BaPd2Si2 in P4/nmm was studied in DFT (r2SCAN), where its formation energy equals -0.7 eV/atom.